DFT results

With RPBE, we obtain for one adsorbed Nb atom on an Co(0001) substrate a shortest distance to an Co atom at the most stable adsorption site of 2.27 Å, a had at the global-minimum site (zero at the clean surface's outermost atom) of 1.70 Å, a net Bader charge at the lowest-energy adsorption site of 0.70 e, an abs(μ_spin) on the adatom (Hirshfeld, lowest site) of 0.96 μB and a relative energy of the hcp site with respect to the fcc site of -0.254 eV.